First-principles data

When hexagonal ScBC (space group #194) is calculated with DFT-PBEsol, the formation energy per atom is -0.72 eV per atom. When Pb substituting for Sc in a sheet of ScSbS<sub>3</sub> (25% Pb doping) is calculated with DFT-PBE (remark: doubtful: the moment doesn't fit the electron count, so bands are partly filled on this k-mesh), the calculated largest energy gap near the Fermi level is 0.863 eV and the calculated HOMO-LUMO energy gap ΔE<sub>HL</sub> is 0.000 eV.